Ag2Cu3In (Cm, No. 8)
functional: HSE06 hybrid DFT
computed band gap: 0.00 eV

Ag2CuSn (Pmmn, No. 59), (100) face, 6.9 Å film
functional: PET-OMat-S (machine-learned potential)
surface energy γ: 0.66 J m-2

CaZrCu2 (P4/mmm, No. 123), Zr-site Ti, 1 in 8
functional: r2SCAN meta-GGA
a: 3.346 Å
cell parameter along the c axis: 6.908 Å
average nearest-neighbor distance at the 8-coordinate dopant site: 2.652 Å
change in average atomic volume: -1.434 %

NbVW2O10 (C2)
functional: PET-OMat-S (machine-learned potential)
cell volume per atom: 12.7 Å³ per atom

ordered In0.5Ga0.5Al2NP2 (Cm, No. 8)
functional: PBEsol+D3(BJ)
ΔEf: -0.54 eV/atom

ZrIrPtZn (I-4m2, No. 119), (100) face, 10.2 Å film
functional: MGGAC
density of states N(E) averaged over approximately EF ± 0.2 eV: 0.579 states/eV per atom

Sc2NiAs (Amm2, No. 38), (010) face, 9.1 Å film
functional: BEEF-vdW
work function Φ: 4.01 eV

SrPSe3 (P2_1/c, No. 14), Se-site Te (site 2 of 3), 1 in 24
functional: HSE06 hybrid DFT
a: 7.109 Å
b: 7.879 Å
cell parameter along the c axis: 12.02 Å
avg. dopant–NN distance: 2.430 Å
change in average atomic volume: 0.885 %